DFT results

MoC in P-6m2, Ga migration by the vacancy mechanism, on Mo's site, paired with a vacancy of Mo, rich limits set by the pure elements or spontaneous vacancies, ignoring other compounds / optB86b-vdW on r2SCAN geometries (remark: the same calculation in r2SCAN missed its lab check; diffusion in real samples may be far faster) / Ea for diffusion, equilibrium cv, Mo-rich: 8.40 eV / Ea for diffusion, equilibrium cv, C-rich: 7.95 eV
hafnium carbide in Fm-3m, cubic, silver diffusion by exchange with a vacancy, C-substitutional, in a pair with V_C, rich limits at Δμi = 0 or zero vacancy formation energy, whichever is reached first, without other compounds / RPBE on r2SCAN geometries (remark: the same calculation in r2SCAN missed its lab check; diffusion in real samples may be far faster) / Ea for diffusion, equilibrium cv, Hf-rich: 3.41 eV / Ea for diffusion, equilibrium cv, C-rich: 4.53 eV
titanium carbide in Fm-3m, cubic, sodium diffusion by exchange with a vacancy, Ti-substitutional, in a pair with V_Ti, rich limits at Δμi = 0 or zero vacancy formation energy, whichever is reached first, without other compounds / PBEsol on r2SCAN geometries (remark: the same calculation in r2SCAN missed its lab check; a lower path may be missing; diffusion in real samples may be far faster) / Ea for diffusion, equilibrium cv, Ti-rich: 7.09 eV / Ea for diffusion, equilibrium cv, C-rich: 6.42 eV
titanium disilicide in Cmcm, orthorhombic, nickel diffusion by exchange with a vacancy, Si-site substitution plus Si vacancy, a < c < b cell convention, element-rich limits at the elemental phases or spontaneous vacancy onset, ignoring other compounds / optB86b-vdW on r2SCAN geometries (remark: the same calculation in r2SCAN missed its lab check; diffusion in real samples may be far faster) / Ea for diffusion, equilibrium cv, Ti-rich: 1.49 eV / Ea for diffusion, equilibrium cv, Si-rich: 2.34 eV
nickel disilicide in Fm-3m, cubic, bismuth diffusion by exchange with a vacancy, Si-substitutional, in a pair with V_Si, rich limits at Δμi = 0 or zero vacancy formation energy, whichever is reached first, without other compounds / RPBE on r2SCAN geometries (remark: the same calculation in r2SCAN missed its lab check; an upper bound; diffusion in real samples may be far faster) / Ea for diffusion, equilibrium cv, Ni-rich: 0.69 eV / Ea for diffusion, equilibrium cv, Si-rich: 1.16 eV
molybdenum phosphide in P-6m2, hexagonal, tin diffusion by exchange with a vacancy, Mo-substitutional, in a pair with V_Mo, rich limits at Δμi = 0 or zero vacancy formation energy, whichever is reached first, without other compounds / PBEsol on r2SCAN geometries (remark: the same calculation in r2SCAN missed its lab check; a structure wasn't relaxed in its final electronic state; an upper bound; diffusion in real samples may be far faster) / Ea for diffusion, equilibrium cv, Mo-rich: 5.79 eV / Ea for diffusion, equilibrium cv, P-rich: 4.26 eV
dinickel silicide in Pnma, orthorhombic, zinc diffusion by exchange with a vacancy, Ni sublattice, paired with V_Ni, lattice parameters b < a < c, rich limits at the elemental references or the onset of spontaneous vacancy formation, other compounds not considered / optB86b-vdW on r2SCAN geometries (remark: the same calculation in r2SCAN missed its lab check; diffusion in real samples may be far faster) / Ea for diffusion, equilibrium cv, Ni-rich: 2.14 eV / Ea for diffusion, equilibrium cv, Si-rich: 1.34 eV
zirconium diboride in P6/mmm, hexagonal, germanium diffusion by exchange with a vacancy, Zr-substitutional, in a pair with V_Zr, rich limits at Δμi = 0 or zero vacancy formation energy, whichever is reached first, without other compounds / PBEsol on r2SCAN geometries (remark: the same calculation in r2SCAN missed its lab check; may not be converged with the cell's size; diffusion in real samples may be far faster) / Ea for diffusion, equilibrium cv, Zr-rich: 9.67 eV / Ea for diffusion, equilibrium cv, B-rich: 6.43 eV
OsAl in Pm-3m, Mo migration by the vacancy mechanism, on Al's site, paired with a vacancy of Al, rich limits set by the pure elements or spontaneous vacancies, ignoring other compounds / r2SCAN (remark: this method missed its lab check; diffusion in real samples may be far faster) / Ea for diffusion, equilibrium cv, Os-rich: 7.35 eV / Ea for diffusion, equilibrium cv, Al-rich: 8.23 eV
TiN in Fm-3m, In migration by the vacancy mechanism, on N's site, paired with a vacancy of N, rich limits set by the pure elements or spontaneous vacancies, ignoring other compounds / RPBE on r2SCAN geometries (remark: the same calculation in r2SCAN missed its lab check; an upper bound; diffusion in real samples may be far faster) / Ea for diffusion, equilibrium cv, Ti-rich: 2.64 eV / Ea for diffusion, equilibrium cv, N-rich: 4.41 eV
palladium silicide in P-62m, hexagonal, iron diffusion by exchange with a vacancy, Pd-substitutional, in a pair with V_Pd, rich limits at Δμi = 0 or zero vacancy formation energy, whichever is reached first, without other compounds / r2SCAN (remark: this method missed its lab check; a lower path may be missing; diffusion in real samples may be far faster) / Ea for diffusion, equilibrium cv, Pd-rich: 2.48 eV / Ea for diffusion, equilibrium cv, Si-rich: 1.44 eV
ZrSi2 in Cmcm, Sb migration by the vacancy mechanism, on Si's site, paired with a vacancy of Si, axes c < a < b, rich limits set by the pure elements or spontaneous vacancies, ignoring other compounds / RPBE on r2SCAN geometries (remark: the same calculation in r2SCAN missed its lab check; diffusion in real samples may be far faster) / Ea for diffusion, equilibrium cv, Zr-rich: 0.70 eV / Ea for diffusion, equilibrium cv, Si-rich: 1.52 eV